H-terminated Si(110) (one H per surface Si atom), etch step (*Si)(*SiH)2SiF + H2O(g) → (*Si)(*SiH)SiF(OH) + *SiH2 (H2O breaking the Si-Si chain bond), 1.25 nm² surface cell; HSE06-D3(BJ)//r²SCAN+rVV10 (remark: r2SCAN+rVV10 missed its lab check on barriers); activation energy from the adsorbed state 1.96 eV; transition-state energy relative to the separated reactants 1.76 eV; backward barrier 1.66 eV
α-cristobalite SiO2(101) with single silanols (one OH per surface Si) at 4.9 per nm², reaction O-HfCl3* + MeNH2 → O-HfCl2(NHMe)* + HCl (co-reactant's ligand exchange; following O-H* + HfCl4 → O-HfCl3* + HCl; the grafted Hf is bonded to one O and one OH of the surface), 1.63 nm² surface cell; r²SCAN+rVV10 (remark: this method missed its lab check on barriers; a lower path may exist; the saddle may be that of another motion); activation energy from the adsorbed state 2.04 eV; transition-state energy relative to the separated reactants 0.68 eV; backward barrier from the adsorbed products 0.11 eV; ΔE‡_overall, largest rise from any state to a subsequent one, desorption step included 2.25 eV